Calculated properties

Task: estimate the rev-vdW-DF2//r²SCAN+rVV10 result for the reaction O-H* + LaCp3 → O-La(C5H5)2* + CpH (first ligand exchange) on α-cristobalite SiO2(101) with 4.9 single silanols per nm² (1.63 nm² cell) (remark: r2SCAN+rVV10 missed its lab check on barriers; the path ends above the lowest product, and the step's own rise may be far lower).
Answer: overall E_a (max. rise from any state to a later state, incl. desorption) 1.18 eV

Q: What does r2SCAN give for Sn on Hf's site next to Ta on Hf's site in monoclinic HfO2 (P21/c) (charge -1, atom: Sn with 7 O at 2.12 to 2.58 Å, part of the defect)?
A: The ground-state Bader charge of Sn is 1.58 e.